* AlN (space group P6$_3$mc), B4 structure, fully relaxed (pure) shear in the (0001)[1$\bar{1}$00] system: DFT-PBEsol true shear stress (at 21% shear strain) 17.4 GPa, true shear stress (at 24.5% shear strain) 18.5 GPa, true shear stress (at 28% shear strain) 18.9 GPa, true shear stress (at 31.5% shear strain) 18.5 GPa
* Si (space group Fd$\bar{3}$m), ordered alloy with Sb substituting for 1 of 16 Si atoms, neutral Si$_{15}$Sb supercell, space group F$\bar{4}$3m, (111)[11$\bar{2}$] shear, all other stress components relaxed: DFT-PBEsol true shear stress (at 1.4% shear strain) 0.45 GPa, true shear stress (at 3.5% shear strain) 1.08 GPa, true shear stress (at 7% shear strain) 1.80 GPa, true shear stress (at 10.5% shear strain) 2.47 GPa, true shear stress (at 14% shear strain) 3.33 GPa, true shear stress (at 17.5% shear strain) 4.22 GPa